DFT results

formula	symmetry	system	method	remark	result
HfTi5W2Zn4	I4/mmm	-	DFT-r2SCAN	-	density of states within about 0.4 eV of the Fermi level 0.803 states/eV per atom
zirconium monosilicide	P21/m	-	DFT-PBEsol	doubtful: it relaxed to a cell whose proportions differ from the given one's by over 8%	density of states within about 0.4 eV of the Fermi level 0.335 states/eV per atom
Sc6SnSi2Te3	C2/m	-	DFT-HSE06	-	density of states within about 0.4 eV of the Fermi level 0.149 states/eV per atom; highest zone-centre vibration of the computed cell 313.2 cm⁻¹; energy of mixing from Sc2SiTe and Sc2SnTe in the R-3m structure 6.897 meV/atom
CaZnF5	C2/c	-	optB88-vdW	-	density of states within about 0.4 eV of the Fermi level 1.044 states/eV per atom
platinum monoboride	I4/mmm	-	r2SCAN+SOC	-	density of states within about 0.4 eV of the Fermi level 0.109 states/eV per atom
Ta3MoAu2	Amm2	-	DFT-HSE06	-	density of states within about 0.4 eV of the Fermi level 0.463 states/eV per atom; highest zone-centre vibration of the computed cell 209.1 cm⁻¹
Zr2InAs	Cm	-	DFT-r2SCAN	-	density of states within about 0.4 eV of the Fermi level 0.492 states/eV per atom
V2CN	Amm2	keeping the Ta2CN lattice	DFT-PBEsol	-	density of states within about 0.4 eV of the Fermi level 0.600 states/eV per atom
TiCu	Cmmm	-	DFT-HSE06	-	density of states within about 0.4 eV of the Fermi level 0.728 states/eV per atom
Ti3VC4	Pm-3m	-	r2SCAN-L	-	density of states within about 0.4 eV of the Fermi level 0.309 states/eV per atom
HfZrTiN3	P-3m1	-	HSEsol	-	density of states within about 0.4 eV of the Fermi level 0.290 states/eV per atom
Hf6Mo3Tl2In	Cmmm	-	LDA (VWN)	-	density of states within about 0.4 eV of the Fermi level 0.594 states/eV per atom
Nb10ReNi	I4/mmm	-	DFT-r2SCAN	-	density of states within about 0.4 eV of the Fermi level 0.934 states/eV per atom
Hf2TiPt9	P-3m1	-	vdW-DF-C09	-	density of states within about 0.4 eV of the Fermi level 0.459 states/eV per atom
ScGaSe2Te	Imm2	-	BEEF-vdW	-	density of states within about 0.4 eV of the Fermi level 0.375 states/eV per atom; energy of mixing from Sc2Se2Te and Ga2Se2Te in the Immm structure 71.09 meV/atom
Zr4CoNi	I422	-	LAK	-	density of states within about 0.4 eV of the Fermi level 1.097 states/eV per atom
Ni2PtAg3Bi6	R-3	+1% biaxial strain in the (0001) plane, other dimensions held	WC	-	density of states within about 0.4 eV of the Fermi level 0.421 states/eV per atom
LaY5Cl6	Cm	-	r2SCAN+D3(BJ)	-	density of states within about 0.4 eV of the Fermi level 0.917 states/eV per atom; shear modulus (Hill average) 10.95 GPa; Young's modulus (Hill average) 28.54 GPa; highest zone-centre vibration of the computed cell 270.6 cm⁻¹; Poisson's ratio (Hill average) 0.304
Pt2AgAu5	I4/mmm	-	HSE12	-	density of states within about 0.4 eV of the Fermi level 0.253 states/eV per atom; highest zone-centre vibration of the computed cell 169.1 cm⁻¹; energy of mixing from PtAg3 and PtAu3 in the Pm-3m structure -18.51 meV/atom
La4Pd3O8	I4/mmm	+0.8% biaxial strain in the (001) plane	DFT-r2SCAN	-	density of states within about 0.4 eV of the Fermi level 0.149 states/eV per atom; energy relative to the unstrained cell 2.388 meV/atom; mean in-plane stress, positive in tension 3.229 GPa
Ca2CoPt3	C2/m	-	DFT (LDA)	-	density of states within about 0.4 eV of the Fermi level 0.821 states/eV per atom; largest spin moment on one atom 1.149 μB
Zr3TiNb2N6	C2/m	-	DFT-PBEsol	-	density of states within about 0.4 eV of the Fermi level 0.409 states/eV per atom; shear modulus (Hill average) 162.6 GPa; Young's modulus (Hill average) 411.1 GPa; highest zone-centre vibration of the computed cell 591.7 cm⁻¹; energy of mixing from ZrNbN2 and ZrTiN2 in the P4/mmm structure -7.987 meV/atom; Poisson's ratio (Hill average) 0.264
ordered In2.5Ga0.5S4	I-4	ε_[110] = +2%, uniaxial	DFT (LDA)	-	density of states within about 0.4 eV of the Fermi level 0.260 states/eV per atom
BaFeRuO6	P312	-	WC	doubtful	density of states within about 0.4 eV of the Fermi level 0.453 states/eV per atom; largest spin moment on one atom 1.872 μB